Simulation summary

Ga4AlBAs6 [P3m1, #156], under biaxial strain of +1% in the (11-20) plane / PBEsol / total energy per atom referenced to zero strain: 2.015 meV per atom / avg. in-plane stress (+ = tension): 1.545 GPa
HfCoSi [Pnma, #62], +1.8% [001]/[100] shear strain / PET-OMAD-S (machine-learned potential) / total energy per atom referenced to zero strain: 1.465 meV per atom / shear component of the stress tensor: 1.865 GPa